Task: estimate the r2SCAN+rVV10 result for Ag5TiS4 (Cm).
Answer: crystallographic density D$_x$ 5.87 g/cc, energy above the lowest-energy combination of other phases 46 meV/atom, cohesion energy 3.78 eV per atom and DOS at E$_F$ 0.06 per eV per atom

Task: estimate the r²SCAN result for triclinic LaAu$_2$InO$_4$ (P$\bar{1}$, no. 2).
Answer: crystallographic density D$_x$ 9.54 g/cc, energy above the lowest-energy combination of other phases 92 meV/atom, cohesion energy 4.82 eV per atom and DOS at E$_F$ 0.07 per eV per atom